{"formula": "AlLaSr2O5", "sg": "#5", "xc": "r2SCAN0", "magnetic moment [μB/atom]": 0.00}
{"formula": "ScSm2Ba3Li3O9", "sg": "#62", "xc": "r2SCAN+rVV10", "density [g/cm³]": 6.31, "energy above competing phases [meV/atom]": 37}